DFT results

crystal, symmetry, system, functional, remark, result
calcium cadmium oxide Ca2CdO3, Immm, -, DFT (PBEsol), -, transverse elastic wave velocity in the polycrystal 3.631 km s⁻¹; elastic-constant Debye temperature TD 508.3 K
francium rubidium antimonide FrRbSb3, Fmmm, "phosphorus on the antimony site (site 1 of 2), sublattice concentration 1/18", HSE06 hybrid DFT, -, theoretical largest Eg near the Fermi energy 0.537 eV; theoretical occupied-unoccupied gap 0.537 eV
calcium zinc phosphide CaZn2P2, P-3m1, -, HSE06@PBE, -, theoretical min. direct gap 1.876 eV
TiPtPdAu, I-4m2, "(100) surface, 5.9 Å film", HSE06 hybrid DFT, -, DOS near EF (about ±0.2 eV) 0.520 states/eV per atom
rubidium calcium chloride RbCaCl3, R3c, "(11-20) surface, 3.8 Å thick film", PBEsol+D3, doubtful: it includes the strain energy of another functional's geometry, E_surf 0.4 J/m²
palladium zinc fluoride PdZn2F6, P-31m, -, r2SCAN meta-GGA, -, unit-cell edge length a 5.259 Å; lattice constant c 4.571 Å
barium tin sulfide BaSnS3, Pnma, "(010) surface, 7.9 Å thick film", r2SCAN+D3(BJ), -, theoretical energy band gap 1.6 eV
D022 NbAl3, I4/mmm, -, r2SCAN+rVV10, -, DOS near EF (about ±0.4 eV) 0.153 states/eV per atom
Zn3Al, P4/mmm, "(110) surface, 9.8 Å film", r2SCAN meta-GGA, -, DOS near EF (about ±0.2 eV) 0.408 states/eV per atom
mercury zinc selenide HgZn2Se3, P3m1, "indium on the zinc site (site 4 of 4), sublattice concentration 1/12", HSE06 hybrid DFT, -, theoretical largest Eg near the Fermi energy 0.505 eV; theoretical occupied-unoccupied gap 0.000 eV
Al5GaAs4Sb2, P3m1, "neutral antimony-on-arsenic antisite (site 3 of 4), calculated in a cell of 48 atoms", HSE06 hybrid DFT, -, theoretical largest Eg near the Fermi energy 0.626 eV; theoretical occupied-unoccupied gap 0.626 eV
In4P3As, Pmm2, "germanium on the arsenic site, sublattice concentration 1/4", HSE06 hybrid DFT, -, theoretical largest Eg near the Fermi energy 0.820 eV; theoretical occupied-unoccupied gap 0.000 eV